Calculated properties

DFT (r2SCAN) gives orthorhombic B4 Mn2 Nb1 (space group Immm, No. 71) a ρλ along the worst axis of 17.3 ×10⁻¹⁶ Ω m² and a spin polarisation of the current of -7 %.
DFT (r2SCAN) gives trigonal Co8 Mg1 Nb3 (space group P3m1, No. 156) a ρλ along the worst axis of 17.4 ×10⁻¹⁶ Ω m² and a spin polarisation of the current of 14 %.
DFT (r2SCAN) predicts that rhombohedral Nb6 Ni6 Ta1 (space group R-3m, No. 166) has a ρλ along the worst axis of 17.0 ×10⁻¹⁶ Ω m² and a spin polarisation of the current of 1 %.
DFT (r2SCAN) gives tetragonal As1 In1 Pd6 (space group P4/mmm, No. 123) a ρλ along the worst axis of 37.0 ×10⁻¹⁶ Ω m².
DFT (r2SCAN) predicts that K2NiF4-type Ba2RuO4 (space group I4/mmm) has a ρλ along the worst axis of 372 ×10⁻¹⁶ Ω m² and a spin polarisation of the current of -75 %.
DFT (r2SCAN) predicts that Na4Zn2GeSi (space group Amm2) has a ρλ along the worst axis of 594 ×10⁻¹⁶ Ω m².
DFT (r2SCAN) gives tetragonal Si1 Ta1 V1 (space group P4/nmm, No. 129) a ρλ along the worst axis of 14.1 ×10⁻¹⁶ Ω m².
DFT (r2SCAN) predicts that tetragonal Co1 Ga2 Rh1 (space group P4/mmm, No. 123) has a ρλ along the worst axis of 17.7 ×10⁻¹⁶ Ω m².
DFT (r2SCAN) gives triclinic Ni7 Ti3 (space group P-1, No. 2) a ρλ along the worst axis of 25.4 ×10⁻¹⁶ Ω m².
DFT (r2SCAN) gives orthorhombic B2 Cu1 Rh3 (space group Ibam, No. 72) a ρλ along the worst axis of 13.7 ×10⁻¹⁶ Ω m².
DFT (r2SCAN) gives orthorhombic Ag7 Au5 (space group Pmm2, No. 25) a ρλ along the worst axis of 11.5 ×10⁻¹⁶ Ω m².
DFT (r2SCAN) predicts that V4GaAl (space group Cmmm) has a ρλ along the worst axis of 62.2 ×10⁻¹⁶ Ω m².
DFT (r2SCAN) predicts that La6Mg3Zn (space group P21/m) has a ρλ along the worst axis of 50.0 ×10⁻¹⁶ Ω m² and a spin polarisation of the current of 5 %.
DFT (r2SCAN) predicts that trigonal Ag3 Au2 Ca4 (space group P-3m1, No. 164) has a ρλ along the worst axis of 21.5 ×10⁻¹⁶ Ω m².
DFT (r2SCAN) gives Th2Al7 (space group Pbam) a ρλ along the worst axis of 23.1 ×10⁻¹⁶ Ω m².
DFT (r2SCAN) predicts that orthorhombic Ge2 In3 Rh1 Sc2 Y1 (space group Amm2, No. 38) has a ρλ along the worst axis of 35.8 ×10⁻¹⁶ Ω m².
DFT (r2SCAN) gives orthorhombic B2 Pu1 Re1 (space group Pnma, No. 62) a ρλ along the worst axis of 33.7 ×10⁻¹⁶ Ω m².
DFT (r2SCAN) gives tetragonal As1 Ge1 Rh2 Sr1 (space group I4mm, No. 107) a ρλ along the worst axis of 18.7 ×10⁻¹⁶ Ω m².
DFT (r2SCAN) gives orthorhombic Fe3 Pt2 (space group Fdd2, No. 43) a ρλ along the worst axis of 20.5 ×10⁻¹⁶ Ω m² and a spin polarisation of the current of 90 %.
DFT (r2SCAN) gives rhombohedral Ag1 Au2 Y4 (space group R-3m, No. 166) a ρλ along the worst axis of 27.2 ×10⁻¹⁶ Ω m².
DFT (r2SCAN) predicts that TaPdAl (space group I4mm) has a ρλ along the worst axis of 25.1 ×10⁻¹⁶ Ω m².
DFT (r2SCAN) gives rhombohedral Ga1 In2 Pd4 Y1 (space group R-3m, No. 166) a ρλ along the worst axis of 14.4 ×10⁻¹⁶ Ω m².
DFT (r2SCAN) gives monoclinic Fe2 La4 Mg3 (space group P2/m, No. 10) a ρλ along the worst axis of 34.1 ×10⁻¹⁶ Ω m².
DFT (r2SCAN) gives rhombohedral Ga1 In3 Rh3 (space group R-3m, No. 166) a ρλ along the worst axis of 16.5 ×10⁻¹⁶ Ω m².
DFT (r2SCAN) gives monoclinic Ca4 Ge4 In1 (space group C2/c, No. 15) a ρλ along the worst axis of 76.2 ×10⁻¹⁶ Ω m².
DFT (r2SCAN) gives monoclinic Ge2 Pd8 Pt1 (space group C2/m, No. 12) a ρλ along the worst axis of 17.6 ×10⁻¹⁶ Ω m².
DFT (r2SCAN) predicts that CaSc5Au6 (space group Immm) has a ρλ along the worst axis of 17.2 ×10⁻¹⁶ Ω m².
DFT (r2SCAN) gives Ir2PtB2 (space group I4/mmm) a ρλ along the worst axis of 102 ×10⁻¹⁶ Ω m².
DFT (r2SCAN) gives orthorhombic Co1 Ga1 Ge2 (space group Cmcm, No. 63) a ρλ along the worst axis of 29.5 ×10⁻¹⁶ Ω m².
DFT (r2SCAN) gives tetragonal Pt9 Sn2 Y1 (space group P4/mmm, No. 123) a ρλ along the worst axis of 24.3 ×10⁻¹⁶ Ω m².
DFT (r2SCAN) gives NbZnAl (space group Amm2) a ρλ along the worst axis of 37.5 ×10⁻¹⁶ Ω m².
DFT (r2SCAN) gives orthorhombic Sc1 Sn1 Ti2 (space group Cmcm, No. 63) a ρλ along the worst axis of 117 ×10⁻¹⁶ Ω m².